DFT results

monoclinic CaMnGe$_{2}$O$_{6}$ (C2/c, monoclinic) was studied in r2SCAN+U, where its one-dimensional r.m.s. amplitude of vibration of calcium atoms at 298 K equals 0.089 angstrom, its one-dimensional r.m.s. amplitude of vibration of manganese atoms at 298 K equals 0.080 angstrom, its one-dimensional r.m.s. amplitude of vibration of germanium atoms at 298 K equals 0.070 angstrom and its one-dimensional r.m.s. amplitude of vibration of oxygen atoms at 298 K equals 0.090 angstrom.